formula; functional; remark; result
orthorhombic AgCuS(010) covered by cubic VN(100); r2SCAN+rVV10; -; "shortest distance across 2.45 Å; interface dipole -1.32 eV"
cubic PbSe(110) covered by tetragonal Hf3Te2(001); r2SCAN+rVV10; this method failed a lab check: work of separation; work of separation 0.35 J/m²
Fm-3m CaTe(100) on C2/c Ta2O5(111); r2SCAN+rVV10 with HSE06 band edges; -; "valence offset (film less substrate) 3.53 eV; conduction offset (film less substrate) 0.87 eV"
largely disordered Mg3Ba on amorphous HfO2 with 4.5 O/nm² between them; r2SCAN with HSE06 band edges; "a learned potential made the glass; doubtful"; hole barrier 4.719 eV